DFT (LDA) run on HgCd₅S₅Se in P3m1 (remark: doubtful: it includes the strain energy of another functional's geometry) finished: E_f = -0.6 eV per atom